Crystal & Symmetry & System & Method & Remark & Result \\
\hline
amorphous indium zinc oxide with an atomic In:Zn ratio of 2:1 & - & O atom (bonded to 2 In and 2 Zn; to 3 In and 1 Zn without the defect; 1.80 Å from the defect) at an O vacancy (charge 0; the missing O was bonded to 1 In and 3 Zn; nearest metals Zn at 1.9 Å, In at 2.2 Å, Zn at 2.3 Å, Zn at 2.3 Å and In at 3.3 Å) & r2SCAN & such values missed their lab check; a learned potential made the glass; includes a lasting rearrangement of the glass & ¹⁷O C_Q -1.68 MHz; η$_Q$ 0.82 \\
shorted MIM capacitor with a wurtzite Al$_{0.67}$Sc$_{0.33}$N(0001) dielectric and W(110) electrodes & - & 8 cation planes thick, ordered alloy with zigzag chains of the rarer cation, bcc W strained to fit the film, abrupt single-domain model, with 1/3 N added for each outermost cation at its top interface, polarized away from the top interface & RPBE on r2SCAN+rVV10 geometries & the same calculation in HSE06 missed its lab check & E$_C$ − E$_F$ at the interface that the polarisation points away from 1.08 eV; electron injection barrier at the electrode to which the polarization points 1.32 eV; φ$_{Bp}$ at the interface where P points from the electrode into the film 1.90 eV; hole injection barrier at the electrode to which the polarization points 1.65 eV \\
the aqueous cleavage of the Si-Si bond of SiH2-SiH2 in the ring SiH2(SiH2)5 (a cluster model of amorphous silicon) by HF2⁻ & - & 3 further explicit waters, etchant at 1 mol/L, associative path & PBE0-D3(BJ)/SMD//B3LYP-D4 & this method missed its lab check; no saddle was found, so a constrained structure stands in for it & G$_{rel}$ of the second TS (Si–Si bond rupture, 25 °C, zero at the isolated reactants) 101.8 kJ mol⁻¹ \\
single-layer InSe stacked on polar single-layer Al$_2$Te$_3$ with the α-In$_2$Se$_3$ structure & - & commensurate 1×1 on 1×1 cell with the polar layer strained, on reversal of that layer's dipole to point toward InSe instead of away & optB86b-vdW & not checked against measurements; rough, as the gap is nearly or fully closed; sensitive to the choice of valence shells & change in areal energy density 0.38 meV/Å² \\
reaction 2 Cu(s) + Cu(P(CH3)3)Cp(g) → Cu3P(s) + 9/2 C(s) + 7/2 CH4(g) & - & - & rev-vdW-DF2 & this method missed its lab check, putting depositions too far uphill & reaction energy (electronic) -3.54 eV; Gibbs free energy of reaction at 200 °C and 1 bar partial pressure of each gas -5.03 eV; Gibbs free energy of reaction at 300 °C and 1 bar partial pressure of each gas -5.30 eV; Gibbs free energy of reaction at 400 °C and 1 bar partial pressure of each gas -5.57 eV \\
InAs (indium arsenide) & F$\bar{4}$3m & stretched along [111] with all other stress components relaxed to a constant 8 GPa hydrostatic pressure, stress and strain in excess of their hydrostatic values & RPBE & - & true tensile stress σ at ε = 15% 13.2 GPa; true tensile stress σ at ε = 17.5% 14.5 GPa; true tensile stress σ at ε = 20% 15.4 GPa; true tensile stress σ at ε = 22.5% 15.7 GPa; true tensile stress σ at ε = 25% 15.6 GPa; true tensile stress σ at ε = 27.5% 15.2 GPa \\
zinc-blende CdTe & F-43m & interstitial H, net spin 1 μB at charge 0 and 0 μB at charge -1 & HISS & one charge is never the lowest (negative U); from an extrapolated curve; such values missed their lab check & Franck–Condon shift d$_{FC}$ in charge state -1, from the geometry of charge state 0 1.59 eV \\
F-doped amorphous Ga-Zn-O (one F_O, Ga:Zn = 2:1) & - & - & HISS & a learned potential made the glass; not checked against measurements & standard deviation of the (+1/-1) charge transition level over sites 0.32 eV \\
YF3(010) & - & reaction Y* + 3 F* + CO(g) → Y vacancy + YF3(CO)(g) at a top Y atom (originally bonded to 8 F), 1.66 nm² cell & RPBE//r2SCAN+rVV10 & not checked against measurements & overall energy of reaction per atom etched 3.11 eV \\
α-quartz silica & - & aluminum–lithium defect pair (Al$_{Si}$–Li$_{i}$), charge +1, spin 1/2, about C1 symmetry, nucleus: O with 1 Si at 1.61 Å, 1 Al at 1.73 Å and 1 Li at 1.96 Å, 2.76 Å from the atom with the most spin & DD-PBE0 on HSE06 geometries & HSE06, which gave the structure, may spread the hole too far & isotropic ¹⁷O HFCC -5.27 MHz; electron–nuclear dipolar coupling constant T for ¹⁷O (A∥ = A$_{iso}$ + 2T) -7.33 MHz; C$_Q$(¹⁷O) -3.71 MHz; net unpaired spin inside the atomic Voronoi polyhedron 0.037 electrons \\
structurally rearranged OH-functionalized amorphous Ta$_2$O$_5$ that has adsorbed 4.7 HCl molecules per square nanometer & - & removal of one surface atom as H2O(g), A = 1.27 nm² per surface cell & rev-vdW-DF2//r2SCAN+rVV10 & not checked against measurements; a rebuilt layer, which a real surface needn't reach; an upper bound; one patch of a glass that a learned potential made; the starting surface has a lower form & removal energy at the easiest site found, with any ligands taken from the surface 0.75 eV \\
pristine Mo(110) slab & - & band of the rock of CH3 bonded to N (the 3rd highest in wavenumber of 4 such; one mode per cell) at the reacting site before the step NMe2* + H* → HNMe2 (earlier: HNMe2 dissociates at a bond to H), A$_{cell}$ = 1.1 nm² & PBEsol & such values missed their lab check in r2SCAN+rVV10 & harmonic vibrational frequency 1023 cm-1 \\